When Si–O bond cleavage by aqueous HF$_2$⁻ in the low-k organosilicate cluster model Si(CH$_3$)(OH)$_2$-OSiH$_3$ (3 further explicit waters, etchant at 1 mol/L, associative path) is calculated with r2SCAN-D4/SMD//B3LYP-D4 (remark: this method missed its lab check), the ΔG‡(25 °C, largest rise from reactants or any earlier minimum) is 48.7 kJ/mol and the log10(k$_{Eyring}$/s⁻¹) per bond at 25 °C with 1 mol/L etchant is 4.3.

When a free-standing (112) film of 8 cation layers cut from tetragonal (P42/nmc) Hf0.5Zr0.5O2 (indexed on a 3.6 × 3.6 × 5.2 Å cell, Hf and Zr in alternate planes, with 3 HF taken up on each face per 37 Å² cell) is calculated with one-shot HSE06 on r2SCAN+rVV10 orbitals and geometries (remark: this method missed its lab check; it may have no barrier to the lower form; sensitive to the arrangement of H; only metastable; the k-mesh can miss a band edge), the ionisation energy from the bulk band edge (mean of both faces) is 8.57 eV.

We ran PBEsol ΔSCF on r2SCAN+rVV10 geometries on a C atom (in CH3N; bonded to 3 H and N) of the adsorbed product of the step NMe2* → NMe* + CH3* (earlier: NMe2 is adsorbed alone) on bare Ru(0001) (coverage 0.99 per nm²) (remark: its lab check passed, but had no case like this; the product may have lower forms) and found that its C 1s BE (vs. E$_F$, one-point calibration to experiment) is 285.12 eV.

We ran r2SCAN on a P-for-O substitution (PO) in quartz (silicon dioxide) (P3$_2$21, #154) (net spin 1 μB at charge +4 and 0 μB at charge +3, in a metastable form at charge +4) (remark: it has rearranged away from the named sites; one charge is never the lowest (negative U); an unsure charge correction; one charge would lose its carrier to a band) and found that its mass-weighted lattice relaxation ΔQ between the +4 and +3 charge states is 13.03 amu^½ Å and its maximum displacement of any atom between the q = +4 and q = +3 geometries is 1.13 angstrom.